Simulation summary

We ran hybrid DFT (HSE06) on Ge2O3 (space group R-3c) and found that its ΔEf is -1.45 eV per atom. When AgTe2Y (space group #156) is calculated with r²SCAN+rVV10, the ΔEf is -1.05 eV per atom. When B2NZr2 (space group #166) is calculated with DFT (r2SCAN), the ΔEf is -1.37 eV per atom. We ran hybrid DFT (HSE06) on B6Cs4Sb11 (space group #146) and found that its ΔEf is -0.22 eV per atom. We ran r²SCAN+rVV10 on ordered K0.5Li0.5C (space group #62) and found that its ΔEf is 0.02 eV per atom. When C2LiSi (space group #118) is calculated with DFT (r2SCAN), the ΔEf is 0.41 eV per atom. We ran r²SCAN+U on ordered CuTa0.5Nb0.5O3 (space group #12) and found that its ΔEf is -2.31 eV per atom. We ran DFT (r2SCAN) on Cs2CuRbSiTe4 (space group #8) and found that its ΔEf is -0.79 eV per atom. When Ba3Ce3La2O12 (space group #189) is calculated with DFT (r2SCAN), the ΔEf is -3.43 eV per atom. When N4OTi8 (space group #115) is calculated with DFT (r2SCAN), the ΔEf is -1.70 eV per atom. When trifluorosulfonium tetrafluoroborate (space group #195) is calculated with r²SCAN+rVV10, the ΔEf is -2.37 eV per atom. In experiments on (SF3)(BF4) (phase not stated), the formation enthalpy is -2025 kJ/mol (298 K). We ran DFT (r2SCAN) on Ca4MgRu (space group #216) and found that its ΔEf is 0.04 eV per atom. When Fe2Mo2Si5V2 (space group #72) is calculated with DFT-PBEsol, the ΔEf is -0.52 eV per atom. When PSSc2 (space group #123) is calculated with DFT (r2SCAN), the ΔEf is -1.97 eV per atom. When Na4CaBi2 (space group R-3m) is calculated with HSE06+D3, the ΔEf is -0.61 eV per atom. We ran r²SCAN+U on InMnO6Rb6 (space group #10) and found that its ΔEf is -1.56 eV per atom.